DFT results

## In2Ga5P2As5 [P1, triclinic], indium-site aluminum (next to 4 As), 1/4 substitution
r2SCAN+D3(BJ)-ATM results
substitutional energy: -0.56 eV

## In3Ga2PSb4 [R3m]
DFT (r2SCAN) results
volume: 30.9 Å³/atom